Calculated properties

We ran HSE06 hybrid DFT on ordered Hg0.2Zn0.8Te0.2S0.8 (P1) (remark: doubtful: it includes the strain energy of another functional's geometry) and found that its energy of mixing from HgZn4S5 and HgZn4Te5 in the I-4 structure is 24.47 meV/atom.